Sc2TiNbGe2 (space group P-4m2), -3% biaxial strain in the (001) plane
functional: r²SCAN
density of states N(E) averaged over approximately EF ± 0.2 eV: 0.859 states/eV per atom
E_strain: 26.17 meV atom⁻¹
mean in-plane stress (negative in compression): -7.365 GPa

TiCo5Pt4 (space group P4/mmm)
functional: r²SCAN
density of states N(E) averaged over approximately EF ± 0.2 eV: 0.785 states/eV per atom
spin polarization near the Fermi level: -62.54 %
maximum local spin moment: 2.121 μ_B

Pt5NiGe3 (space group Amm2)
functional: GGA-PBEsol
density of states N(E) averaged over approximately EF ± 0.2 eV: 0.269 states/eV per atom

Ni3Co (space group P63/mmc), -1.2% biaxial strain parallel to (0001)
functional: HSE
density of states N(E) averaged over approximately EF ± 0.2 eV: 0.385 states/eV per atom
spin polarization near the Fermi level: -51.20 %
maximum local spin moment: 2.303 μ_B
experiment: unstrained Ni3Co (Fm-3m): ordered moment 1.9 μB (for Co, neutron diffraction)

LaRuPbSi (space group P21/m), -1% uniaxial strain along [010]
functional: r2SCAN+SOC
density of states N(E) averaged over approximately EF ± 0.2 eV: 0.401 states/eV per atom

ordered Hf0.5Ti0.5Zr2Si2 (space group P4/m)
functional: WC
density of states N(E) averaged over approximately EF ± 0.2 eV: 0.900 states/eV per atom

TiCo4Al3 (space group P4/mmm)
functional: mBEEF
density of states N(E) averaged over approximately EF ± 0.2 eV: 0.621 states/eV per atom

FeMg6Ge2 (space group P-62m)
functional: GGA-PBEsol
density of states N(E) averaged over approximately EF ± 0.2 eV: 0.375 states/eV per atom
spin polarization near the Fermi level: -16.34 %
maximum local spin moment: 1.925 μ_B

Lu2SnO (space group P4/nmm)
functional: r2SCAN-L
density of states N(E) averaged over approximately EF ± 0.2 eV: 0.131 states/eV per atom

TiNb4C4 (space group I4/m), ε_[110] = -2%, uniaxial
functional: HSE03
density of states N(E) averaged over approximately EF ± 0.2 eV: 0.357 states/eV per atom

AuPd2CuSn2 (space group P3m1), ε_[1-100] = -0.5%, uniaxial
functional: r²SCAN
density of states N(E) averaged over approximately EF ± 0.2 eV: 0.306 states/eV per atom
E_strain: -1.717 meV atom⁻¹
stress along the uniaxial loading direction (positive for tension): -1.887 GPa

Nb3CuFe2 (space group P4/mmm)
functional: r²SCAN
density of states N(E) averaged over approximately EF ± 0.2 eV: 0.824 states/eV per atom
spin polarization near the Fermi level: 34.23 %
maximum local spin moment: 1.930 μ_B

WMo8 (space group I4/mmm)
functional: HSE
density of states N(E) averaged over approximately EF ± 0.2 eV: 0.426 states/eV per atom

LaBiS (space group P4/nmm), -2.4% biaxial strain parallel to (001)
functional: HSE
remark: doubtful: the k-mesh, or the interpolation on it, may be too coarse
density of states N(E) averaged over approximately EF ± 0.2 eV: 0.087 states/eV per atom

InFeIr2 (space group Fm-3m)
functional: PBEsol+SOC
density of states N(E) averaged over approximately EF ± 0.2 eV: 0.923 states/eV per atom
maximum local spin moment: 3.134 μ_B
maximum absolute site-resolved orbital moment m_orb: 0.069 μ_B

Co3Ni (space group P4/mmm)
functional: LDA
density of states N(E) averaged over approximately EF ± 0.2 eV: 1.086 states/eV per atom
mean carrier speed at the Fermi energy: 3.015 10⁵ m/s
spin polarization near the Fermi level: -65.68 %
Voigt–Reuss–Hill shear modulus: 128.1 GPa
E_Hill: 331.4 GPa
maximum local spin moment: 1.594 μ_B

CaFeIrGe2 (space group I-4m2), +0.75% biaxial strain parallel to (100)
functional: HISS
density of states N(E) averaged over approximately EF ± 0.2 eV: 0.268 states/eV per atom
spin polarization near the Fermi level: 25.64 %
maximum local spin moment: 3.271 μ_B

HfFe5 (space group F-43m), (001) biaxial strain, ε∥ = +2%, ε⊥ = 0
functional: r²SCAN
density of states N(E) averaged over approximately EF ± 0.2 eV: 0.358 states/eV per atom
spin polarization near the Fermi level: -16.23 %
maximum local spin moment: 3.075 μ_B
orbital moment m_orb of the most strongly magnetic element: 0.045 μ_B
E_strain: 12.28 meV atom⁻¹
mean in-plane stress (negative in compression): 6.993 GPa

WTe3 (space group Cmcm), +1.8% shear strain between [001] and [100]
functional: LDA
density of states N(E) averaged over approximately EF ± 0.2 eV: 0.404 states/eV per atom
E_strain: 1.527 meV atom⁻¹
shearing stress: 1.112 GPa

CuSi (space group F-43m)
functional: OFR2
density of states N(E) averaged over approximately EF ± 0.2 eV: 0.612 states/eV per atom
mean carrier speed at the Fermi energy: 8.826 10⁵ m/s
energy relative to the Immm phase: 588.3 meV atom⁻¹

MoCu4 (space group I4/m)
functional: GGA-PBEsol
density of states N(E) averaged over approximately EF ± 0.2 eV: 0.890 states/eV per atom

D0a TaNi3, -1.5% biaxial strain parallel to (001)
functional: r²SCAN
density of states N(E) averaged over approximately EF ± 0.2 eV: 0.571 states/eV per atom
E_strain: 7.010 meV atom⁻¹
mean in-plane stress (negative in compression): -6.183 GPa

ZrSeTe (space group P21/m), external pressure of 4 GPa
functional: rev-vdW-DF2
density of states N(E) averaged over approximately EF ± 0.2 eV: 0.274 states/eV per atom

Ti2Sn (space group P63/mmc)
functional: r2SCAN+SOC
density of states N(E) averaged over approximately EF ± 0.2 eV: 0.472 states/eV per atom

Rh2AgCu3 (space group P4/mmm)
functional: r²SCAN
density of states N(E) averaged over approximately EF ± 0.2 eV: 0.810 states/eV per atom
spin polarization near the Fermi level: -47.25 %
Voigt–Reuss–Hill shear modulus: 51.18 GPa
E_Hill: 139.7 GPa
elastic stiffness coefficient c11: 242.9 GPa
elastic stiffness coefficient c12: 124.3 GPa

Zr5Si4 (space group R-3m), (0001) biaxial strain, ε∥ = +2.25%, ε⊥ = 0
functional: r²SCAN
density of states N(E) averaged over approximately EF ± 0.2 eV: 0.351 states/eV per atom
mean in-plane stress (negative in compression): 5.040 GPa

CdPd5Zn2 (space group I4/mmm), fixed CdAg5Zn2 cell
functional: GGA-PBEsol
remark: doubtful
density of states N(E) averaged over approximately EF ± 0.2 eV: 0.385 states/eV per atom

Sr2Zn4Ga3Sn (space group P-4m2), +2.4% biaxial strain parallel to (110)
functional: GGA-PBEsol
density of states N(E) averaged over approximately EF ± 0.2 eV: 0.351 states/eV per atom
E_strain: 7.375 meV atom⁻¹
mean in-plane stress (negative in compression): 2.362 GPa

CrV3P4 (space group Pm)
functional: r2SCAN+rVV10
density of states N(E) averaged over approximately EF ± 0.2 eV: 0.514 states/eV per atom

CoCu5 (space group P2/m)
functional: TM
density of states N(E) averaged over approximately EF ± 0.2 eV: 0.500 states/eV per atom
spin polarization near the Fermi level: -38.30 %
maximum local spin moment: 1.472 μ_B

Ti4PbSiN2 (space group P2/m)
functional: WC
density of states N(E) averaged over approximately EF ± 0.2 eV: 0.751 states/eV per atom

AuAg4In (space group Cmmm)
functional: r2SCAN+rVV10
density of states N(E) averaged over approximately EF ± 0.2 eV: 0.269 states/eV per atom